Simulation summary

## TiRu (space group Pm$\bar{3}$m), vacancy-mediated migration of Re, on the Ti sublattice, in a pair with one Ti vacancy
r²SCAN results
remark: this method missed its lab check; may not be converged with the cell's size
activation energy of diffusion at a fixed vacancy concentration: 3.35 eV